When the Cu-Ba pair (Cuᵢ–Ba_Hf) in monoclinic hafnium(IV) oxide (charge 0, spin 1/2, about C1 symmetry, nucleus: O with 1 Cu at 1.90 Å, 2 Hf at 2.02 to 2.13 Å and 1 Ba at 2.46 Å, 1.9 Å from the atom with the most spin) is calculated with r²SCAN on HSE06 geometries (remark: in a test radical the isotropic part was over 25% off the all-electron value), the isotropic hyperfine parameter a for ¹⁷O is -43.3 MHz and the ¹⁷O dipolar hyperfine coupling T (A∥ = a_iso + 2T) is -17.4 MHz.

We ran RPBE at r²SCAN's lattice on Be on Ga's site next to a vacancy of As in zinc-blende GaAs in F-43m (charge +2, C3v symmetry, local vibrational mode: the highest of 2, 2-fold degenerate) and found that its ω_harm (64-site cell, 1 k-point) is 597 cm^-1.

We ran DD-RSH-CAM on a W interstitial defect (Wᵢ) in Mg₃CdTe₄ in P4̄3m, cubic (an ordered alloy) (remark: a lower state may be missing; a charge may not be stable; this method missed its lab check on levels) and found that its zero-phonon line (ZPL) for hole capture at q = +1 is 1.85 eV, its Franck–Condon relaxation energy on hole trapping by the +1 charge state is 0.73 eV, its mean phonon energy E_ph for capture of a hole by the +1 charge state is 15 meV, its classical energy barrier for hole capture by multiphonon emission at charge +1 is 0.43 eV, its emission peak energy for radiative hole capture in charge state +1 is 1.12 eV and its PL band width W(300 K) for hole capture by the +1 state is 0.47 eV.

We ran r²SCAN+rVV10 on Eu-substituted Pbca HfO₂ (antipolar orthorhombic), Eu/(all cations) = 18.8%, compensating O vacancy site fraction = 4.69% (stress-free, one quasi-random Hf26Eu6O61 cell) (remark: a more distorted form of the stress-free antipolar phase is lower) and found that its effective coordination number of Eu is 6.9, its mean Eu bond length is 2.347 angstrom, its effective coordination number of Hf is 6.5, its mean Hf bond length is 2.125 angstrom, its effective coordination number of O is 3.3 and its mean O bond length is 2.147 angstrom.

We ran DD-PBE0 on HSE06 geometries on the vacancy-Sn pair (V_Ga–Sn_Ga) in wurtzite gallium mononitride (charge 0, spin 1, about Cs symmetry, nucleus: Sn with 4 N at 1.98 to 2.11 Å, part of the defect, 4.62 Å from the atom with the most spin) (remark: the isotropic part lacks core polarization) and found that its isotropic ¹¹⁹Sn hyperfine coupling constant A_iso is 16.0 MHz and its anisotropic ¹¹⁹Sn hyperfine coupling constant b (A∥ = a + 2b) is -0.89 MHz.

We ran HSE06 on the vacancy-Si pair (V_Ga–Si_Ga) in indium gallium zinc oxide (InGaZnO₄) in P2/m, monoclinic (with its cations ordered, net spin 1 μB at charge +1 and 0 μB at charge 0) (remark: one charge is never the lowest (negative U)) and found that its transition level ε(+/0) measured from the VBM is 1.61 eV and its donor ionization energy (+/0) is 1.40 eV.

When Fe on In's site at the In core of the 30° Shockley partial in indium monophosphide (InP) in F4̄3m, cubic (Burgers vector 1/6⟨112⟩, line along ⟨110⟩, glide plane (111), core structure: glide set, with its core atoms paired along the line, one defect per 16.7 Å of line) is calculated with r2SCAN, the nearest-neighbor distance of Fe at the dislocation core, charge state +1 is 2.31 angstrom, the Löwdin charge on Fe at the dislocation core in charge state +1 is 0.94 e, the Hirshfeld magnetic moment of Fe at the dislocation core in charge state +1 is 3.36 Bohr magnetons, the separation between the most favourable binding site and the centre of the dislocation core in charge state +1 is 0.8 angstrom and the excess Voronoi volume, in the undecorated dislocation core, of the lowest-energy site for defect charge +1 is 5.0 %.

We ran CCSD(T) with measured sublimation enthalpies and rev-vdW-DF2's formation energy of the solid on the reaction 3 Al(C2H5)3(g) + 2 NiCp(NO)(g) → Ni2Al3(s) + 2 CH2CHCHCH2(g) + 6 C2H4(g) + 3 C2H6(g) + 2 CO(g) + 1/2 H2(g) + N2(g) and found that its enthalpy change of the reaction at 298 K is -3.63 eV.

When Cl solute at the (112̄3)[11̄00] symmetrical tilt grain boundary in hcp Ru (one solute atom per 0.83 nm²) is calculated with PBEsol (remark: only its sign in r2SCAN was checked against measurements), the Δ(2γ_int) per solute atom in the Rice-Wang model, solute at its most stable site on either fracture surface (negative = embrittling) is -4.25 eV.

We ran harmonic transition-state theory on optB88-vdW//rev-vdW-DF2 on SiHCl₃* dissociation to SiCl₃* + H* over Si-precovered, Si-terminated tetragonal MoSi₂(112) (16.9 adatoms/nm²) (1.24 nm² cell) (remark: the same calculation in rev-vdW-DF2 missed its lab check on clean surfaces' barriers; the layer has a lower arrangement that the search missed; the surface itself rearranges; counts from the reactant's rearranged layer; may be too fast, as any rise to the separated fragments isn't counted) and found that its log10 of the reactive sticking coefficient at 300 °C is -1.7.

We ran r²SCAN on HSE06 geometries on B on C's site next to Ge on C's site in C in Fd-3m (charge 0, spin 1/2, about C3v symmetry, nucleus: C with 4 C at 1.52 to 1.55 Å, 5.35 Å from the atom with the most spin, mean of 3 alike) and found that its spin-up minus spin-down electron count in the atom's Voronoi cell is 0.007 electrons.

When Re on Bi's site in BiSbTe3 in P2/m (an ordered alloy) is calculated with DD-RSH-CAM (remark: an unsure finite-size correction; spin-orbit coupling matters here, and is left out; less sure for a partly filled d or f shell; this method missed its lab check), the transition level ε(+/0) measured from the VBM is 0.36 eV and the donor ionization energy (+/0) is 0.11 eV.

We ran HSE06 on near-interface O vacancy in Al₂SiO₅/GaN(0001) (3.0 Å into the amorphous Al2SiO5 from interface 1, the Ga face, (0001), of GaN against Al2SiO5, at a site bonded to 1 Al + 1 Si) (remark: one site in one model) and found that its integrated spin density in charge state +1 is 1 Bohr magnetons, its shortest interatomic distance across the vacant site, Si-Al, for charge state q = +1 is 3.29 angstrom and its largest atomic Hirshfeld spin population, on Si, charge state +1 is 0.59 Bohr magnetons.

We ran rev-vdW-DF2 on r²SCAN+rVV10 geometries on one F atom on free-standing graphene with a six-atom hole (one ring) (where it lands) and found that its total spin moment M_s is 1 Bohr magnetons, its largest counter-aligned local moment, magnitude within its PAW sphere is 0.51 Bohr magnetons and its magnitude of the largest atomic moment in its PAW sphere is 0.53 Bohr magnetons.

When [Ce(CH₄N₂O)(H₂O)₇]³⁺(aq) (dodecahedral, doublet, ligand bound by 1 carbonyl O; ligand, in any protonation state: urea) is calculated with B3LYP-D4/C-PCM with no outer waters, the highest vibrational wavenumber in the harmonic approximation is 3837 cm^-1.

We ran r²SCAN with a full core hole on an O atom (of a hydroxyl; neighbours Zn at 1.96 Å (which has 4 O), Zn at 2.04 Å (4 O), Zn at 2.12 Å (4 O); H at 0.979 Å; 0.98 Å from the defect) at interstitial H (charge +1; as a hydroxyl; nearest metals Zn at 2.4 Å, Zn at 2.4 Å, Zn at 2.6 Å, Ga at 2.7 Å and Zn at 2.7 Å) in amorphous Ga-Zn mixed oxide with a molar Ga-to-Zn ratio of 1:1 (remark: such values missed their lab check; a learned potential made the glass; includes a lasting rearrangement of the glass) and found that its shift in the O K-edge absorption threshold with respect to the same atom without the defect is 1.69 eV and its O K-edge XAS centroid shift vs. the same atom in the defect-free structure is 1.19 eV.

When an O atom (bonded to 2 Si at 1.64 to 1.66 Å and 1 Hf at 2.64 Å; 3.7 Å from the defect's centre; 1.1 Å into the amorphous SiO2 from the interface) at an O vacancy with added 2 H (charge 0; 0.3 Å into the amorphous SiO2 from the interface) in a stack of (001)-oriented monoclinic HfO₂ on amorphous SiO₂ is calculated with PBEsol ΔSCF on HSE06 geometries (remark: atoms' shifts narrowly missed their lab check; one small model of the interface; atoms move off their sites), the O 1s chemical shift relative to the same atom in the absence of the defect is 1.78 eV, the O 1s core-level shift in the initial-state approximation, with respect to the same atom in the absence of the defect is 1.38 eV and the contribution of final-state screening to the oxygen 1s XPS shift compared with the same atom without the defect is 0.40 eV.

When B on N's site next to Mg on B's site in h-BN in P63/mmc (at the measured lattice, charge +2, spin 1/2, about Cs symmetry, nucleus: B with 2 N at 1.42 to 1.48 Å, 2.9 Å from the atom with the most spin, mean of 2 alike) is calculated with DD-PBE0 on HSE06 geometries, the a_iso(¹¹B) is -0.30 MHz, the b(¹¹B) (A∥ = a + 2b) is 4.96 MHz, the e²qQ/h for ¹¹B is 3.08 MHz and the spin-up minus spin-down electron count in the atom's Voronoi cell is 0.076 electrons.

When Ti diffusion along the coincidence interface of Ru(0001) with Al-terminated α-Al2O3(0001) (matched at 3:1 surface cells, rotated by 30°, Al2O3 strained by -1.6% and -1.6%) is calculated with PBEsol (remark: the same calculation in r2SCAN missed its lab check; an idealized interface; the cell's two interfaces act on each other across the thin layer), the activation energy for diffusion along [21̄1̄0] (including any defect formation energy) is 3.25 eV, the activation energy for diffusion along [011̄0] (including any defect formation energy) is 3.25 eV, the change in diffusion activation energy from bulk to boundary (direction of lowest activation energy) is -2.07 eV and the minimum Q_gb plus segregation energy, relative to lattice diffusion is -3.37 eV.

We ran r²SCAN+rVV10 on initially pristine α-Al₂O₃(11̄02) with HF adsorbed at 12.3 nm⁻² (1.22 nm² cell) (remark: a rebuilt layer, which a real surface needn't reach) and found that its Q_Bader (mean, before modification) of surface O that ends up bonded to 1 added H is -1.71 e, its mean QTAIM (Bader) atomic charge of surface O in the modified surface, 1 added H attached is -1.52 e, its average initial length of the O–Al back bonds left unbroken by the modification, for surface O atoms that bond to 1 added H is 1.879 angstrom and its mean d(O–Al) of intact back bonds, post-modification, surface O with 1 added H is 1.961 angstrom.

We ran LAK on r²SCAN geometries on a Zn atom (bonded to 5 O at 2.00 to 2.23 Å) in amorphous In-Zn oxide (In:Zn = 1:2) (defect-free, quenched sample 4) (remark: such values missed their lab check; a learned potential made the glass) and found that its ⁶⁷Zn quadrupolar coupling constant C_Q is 11.5 MHz.

We ran r²SCAN on HSE06 geometries on the Y-Al pair (Y_Zr–Al_Zr) in hafnium zirconate (HfZrO₄) in Pc, monoclinic (polar orthorhombic phase, Hf and Zr in alternate (001) planes, charge -1, spin 1/2, about C1 symmetry, nucleus: Zr with 7 O at 2.06 to 2.25 Å, 3.6 Å from the atom with the most spin) (remark: this charge is never the stable one; the isotropic part lacks core polarization; in a test radical the isotropic part was over 25% off the all-electron value) and found that its ⁹¹Zr anisotropic hyperfine coupling constant b (A∥ = a + 2b) is -0.31 MHz.

When a Zn atom (bonded to 4 O; 2.00 Å from the defect) at an O vacancy (charge +2; the missing O was bonded to 1 In and 3 Zn; nearest metals Zn at 2.0 Å, Zn at 2.0 Å, In at 2.4 Å, Zn at 2.5 Å and Zn at 2.9 Å) in amorphous In-Ga-Zn oxide (In:Ga:Zn = 1:3:6) is calculated with LAK on r²SCAN geometries (remark: such values missed their lab check; a learned potential made the glass), the ⁶⁷Zn quadrupolar coupling constant C_Q is -20.4 MHz.

When W replacing Ga (W_Ga) in 3C-gallium monophosphide (charge -1, atom: P with 1 W at 2.33 Å and 3 Ga at 2.36 Å, 2.3 Å from the defect) is calculated with PBEsol ΔSCF on r²SCAN geometries (remark: such values missed their lab check, which had only other elements; one k-point can split like atoms by about 0.3 eV), the binding-energy shift of the P 2p photoemission peak from its position in the defect-free material is -0.46 eV.